Simulation summary

rhombohedral Ga2 Se6 Zn3 [#146], (022̄1) facet by r2SCAN → γ_surf 0.50 J/m²
monoclinic N1 Sc1 Zr4 [#15], (310) facet by r2SCAN → γ_surf 1.80 J/m²
Ag2BiCuSe4 [I-42m], (103) surface by r2SCAN+rVV10 (remark: perhaps lowered by a distortion) → γ_surf 0.40 J/m²
Hf3Zr9O4 [R32], (11-26) surface by r2SCAN → γ_surf 1.84 J/m²